First-principles data

HSE06 (relaxed in HSE06) gives the O-site F dopant in amorphous InGaZnO (In/Ga/Zn = 4/2/3) (on O site, pre-defect bond distances 1.94 Å to Zn and 2.12/2.24/2.28 Å to In, E_C − E_F = 0, w.r.t. ½F2 and ½O2) (remark: a learned potential made the glass; not checked against measurements; one site in one model) a ΔE_f (charge +1) of -1.07 eV and a ΔE_f (charge -1) of -0.21 eV.

rev-vdW-DF2 gives SiHBr2(ads) on Si-terminated TiSi2(111), C54 phase (remark: this method missed its lab check) a formation energy w.r.t. HBr(g) + SiH4(g) + H2(g) of -2.41 eV.

optB88-vdW//rev-vdW-DF2 predicts that CH2C(CH2)CH2O adsorbed on Ru(10-15) (remark: the same calculation in rev-vdW-DF2 missed its lab check) has a formation energy w.r.t. CH4(g) + H2O(g) + H2(g) of 2.30 eV.

HSE06 (relaxed in HSE06) gives a-In-Zn-O (In:Zn = 1:2) containing an F_i defect (site of a threefold-coordinated fluoride anion at charge -1, F–Zn distances of 2.00, 2.35 and 2.36 Å, Fermi energy at the conduction band edge, with respect to ½F2) (remark: a learned potential made the glass; not checked against measurements; one site in one model) a ΔE_f (charge -1) of -3.18 eV.

DD-PBE0 gives an interstitial N2 molecule in amorphous In-Ga-Zn oxide (In:Ga:Zn = 1:1:4) (mean over sites beside voids, Fermi level at the conduction band minimum, against N2 gas) (remark: a learned potential made the glass; not checked against measurements; without dispersion) a ΔE_f (charge 0) of 1.18 eV.

rev-vdW-DF2 gives NH2 on the (111) surface of rhodium precovered with 4.0 chlorine atoms per nm² (periodic surface cell of 1.01 square nanometres) (remark: this method missed its lab check on clean surfaces) a formation energy referenced to gas-phase NH3 and H2 of -0.38 eV and a coverage-induced change in adsorption energy from the clean surface (positive if weaker) of 0.10 eV.

r²SCAN gives interstitial O in amorphous In-Ga-Zn oxide (In:Ga:Zn = 1:3:2) (at a site where it rests at charge 0 as a peroxide ion, with O bonded to Ga at 1.88 Å, Zn at 2.08 Å, and O bonded to Ga at 1.84 Å, Fermi level at the conduction band minimum, against ½O2) (remark: a learned potential made the glass; not checked against measurements, and a related check on crystals missed; one site in one model) a ΔE_f (charge 0) of 1.07 eV and a ΔE_f (charge -2) of -1.16 eV.

optB88-vdW//rev-vdW-DF2 predicts that CH3CH2CH2C adsorbed on W(110) (remark: the same calculation in rev-vdW-DF2 missed its lab check) has a formation energy referenced to gas-phase CH4 and H2 of 1.52 eV.

r2SCAN+rVV10//rev-vdW-DF2 predicts that OH adsorbed on Si-terminated tetragonal MoSi2(112) precovered with 7.3 O per nm² (1.24 nm² cell) (remark: the same calculation in rev-vdW-DF2 missed its lab check on clean surfaces; the surface itself rearranges; the layer rearranges into a lower form than its reference; the layer has a lower arrangement that the search missed; may include a further rebuilding of the surface) has a formation energy referenced to gas-phase H2O and H2 of -1.88 eV and a coverage-induced change in adsorption energy from the clean surface (positive if weaker) of -0.41 eV.

rev-vdW-DF2 gives Mo/N-terminated β-Mo2N(001) with adsorbed Mo(HCl)(NH2)Cl (remark: this method missed its lab check; some starts fell apart, so it may be short-lived) a formation energy referenced to solid Mo and gas-phase HCl, NH3 and H2 of -2.54 eV.

RPBE//rev-vdW-DF2 gives SiHI2* on Ni–Si-terminated NiSi(111) with 1.9 preadsorbed Cp groups per nm² (periodic surface cell of 1.54 square nanometres) (remark: the same calculation in rev-vdW-DF2 missed its lab check on clean surfaces) a formation energy w.r.t. HI(g) + SiH4(g) + H2(g) of -1.71 eV.

HSE06 predicts that F on O's site in amorphous InGaZnO4 of low density (5.53 g/cm³) (mean over sites, Fermi level at the conduction band minimum, against ½F2 and ½O2) (remark: a learned potential made the glass; not checked against measurements; some of its traps are shallow in r2SCAN, and may ionise in a larger cell) has a ΔE_f (charge -1) of 0.14 eV.

HSE06 predicts that substitutional N on the O site in amorphous In-Zn-O (In:Zn = 1:3) (site: O, original neighbors: Zn 1.97 Å, Zn 1.99 Å, Zn 2.06 Å, In 2.22 Å, Fermi level: CBM, reference states: ½N2 and ½O2) (remark: a learned potential made the glass; not checked against measurements, and a related check on crystals missed; one site in one model) has a ΔE_f (charge +1) of 5.38 eV and a ΔE_f (charge -1) of 3.88 eV.

HSE06 (relaxed in HSE06) predicts that a-Ga-Zn-O (Ga:Zn = 5:1) containing an Cl_i defect (at a site hosting a chloride anion at q = -1, Cl coordinated to Ga (2.42 Å) and Zn (2.52 Å), E_F = E_C, ½Cl2 reference) (remark: a learned potential made the glass; not checked against measurements; one site in one model) has a ΔE_f (charge -1) of -0.92 eV.

HISS predicts that self-trapped holes (a peroxide at charge +2) in amorphous In-Ga-Zn oxide (In:Ga:Zn = 1:1:2) (on atoms within a few Å of an O site at the top of the valence band, originally bonded to Zn at 1.88 Å, Zn at 1.90 Å, Zn at 1.91 Å, Fermi level at the conduction band minimum, against the perfect film) (remark: a learned potential made the glass; not checked against measurements, and a related check on crystals missed; one site in one model; includes a lasting rearrangement of the glass) has a ΔE_f (charge +2) of 4.62 eV.

r2SCAN+rVV10//rev-vdW-DF2 gives CH2NHC adsorbed on Ir(111) (remark: the same calculation in rev-vdW-DF2 missed its lab check) a formation energy w.r.t. CH4(g) + NH3(g) + H2(g) of 2.14 eV.